First-principles data

Within LAK on r2SCAN geometries, an O atom (bonded to 1 In, 1 Ga and 1 Zn at 1.84 to 2.05 Å) in amorphous InGaZnO$_{4}$ with a low mass density of 5.24 g cm⁻³ (sample 6, generated by quenching, no defect introduced) (remark: such values missed their lab check; a learned potential made the glass) is found to have a nuclear quadrupole coupling constant C_Q of ¹⁷O of 4.11 MHz.